Computed values

According to VASP (PBEsol with hybrid band edges), a cubic GaN crystal with 10^16 magnesium atoms per cubic centimeter, grown at 1000 °C and anion share 0.8 in a hydrogen ambient of 10^−1 bar and subsequently heat-treated at 800 °C (remark: hydrogen from H2 or its compound with the anion, whichever gives it the lower chemical potential) has an acceptor transition level relative to the VBM of 0.127 eV.
According to our DFT code (r2SCAN), Cu2O doped to 10^16.6 cm⁻³ with lithium and grown at 750 °C with the anion chemical potential a fraction 0.8 of the way from the anion-poor to the anion-rich limit has an acceptor transition level relative to the VBM of 0.145 eV and a decimal logarithm of the compensation charge density in cm⁻³ of 15.15.
At the HSE with 33% exact exchange level, ZnO, doped with 10^18 cm⁻³ Li, grown at 1100 °C with anion share 0.8 shows an acceptor transition level relative to the VBM of 0.499 eV.
According to VASP (PBEsol), magnesium-doped CuScO2 with a dopant concentration of 10^18 cm⁻³, annealed at 550 °C after growth at 550 °C, an anion share of 0.53, a copper share of 1 and a hydrogen partial pressure of 10^−1.5 bar (remark: hydrogen from H2 or its compound with the anion, whichever gives it the lower chemical potential) has an acceptor transition level relative to the VBM of 0.256 eV.
According to our DFT code (r2SCAN), lithium-doped CuGaSe2 with a dopant concentration of 10^18.5 cm⁻³, annealed at 400 °C after growth at 750 °C, an anion share of 1, a copper share of 1 and a hydrogen partial pressure of 10^−2 bar has an acceptor transition level relative to the VBM of 0.0408 eV.
According to HSE06 with charged-cell correction, 4H-SiC, doped with 10^20.15 cm⁻³ Al, grown at 2200 °C with anion share 1 has an acceptor transition level relative to the VBM of 0.213 eV.
At the VASP (PBEsol with hybrid band edges) level, gallium-doped GeO2 with a dopant concentration of 10^15 cm⁻³, annealed at 1230 °C after growth at 1230 °C, an anion share of 1 and a hydrogen partial pressure of 10^0 bar (remark: hydrogen from H2 or its compound with the anion, whichever gives it the lower chemical potential) shows an acceptor transition level relative to the VBM of 0.178 eV.
According to VASP (PBEsol with hybrid band edges), (Mg, O)-codoped AlN (10^17.9 and 10^18.5 cm⁻³, respectively) grown at 900 °C with anion share 1 under a hydrogen partial pressure of 10^0 bar and post-annealed at 850 °C (remark: hydrogen from H2 or its compound with the anion, whichever gives it the lower chemical potential) has an acceptor transition level relative to the VBM of 1.22 eV.